DFT results

Crystal & Symmetry & Method & Result \\
\hline
BaBiO(BO3) & P21/m & r2SCAN & magnetic moment per atom 0.00 μB/atom \\
ThCaBaO$_{4}$ & Pmc2$_{1}$ & r2SCAN & ΔH$_{f}$ -3.43 eV per atom \\
BiLaO$_{2}$Te & Pnma & r2SCAN & density ρ 7.91 g/cm^3; ΔE vs. competing phases 37 meV/atom; cohesive energy E$_{c}$ 4.96 eV per atom \\
Li3(TeO3)(OH) & P21/m & r2SCAN+rVV10 & magnetic moment per atom 0.00 μB/atom \\
LiFe2NbO6 & R3 & r2SCAN+U & magnetic moment per atom 0.00 μB/atom \\
perovskite thallium manganese fluoride & - & HSE06 & band gap narrowing due to parallel spin alignment (HSE06) 1.05 eV; HSE06 band gap in the ferromagnetic state 3.34 eV \\
Co2C & P42/mnm & PBE & magnetic moment per atom 0.14 μB/atom \\
L12 CrNi3 & Pm-3m & r2SCAN & cell volume per atom 11.0 Å³ per atom \\
alpha-sodium hydroxide & - & PBE & magnetic moment per atom 0.00 μB/atom \\
Ru2P & Fm-3m & r2SCAN & ΔH$_{f}$ -0.36 eV per atom \\
CoTiH & Pmma & r2SCAN & cell volume per atom 9.6 Å³ per atom \\
beta-Al$_{12}$Mg$_{17}$ & - & r2SCAN & cell volume per atom 19.6 Å³ per atom \\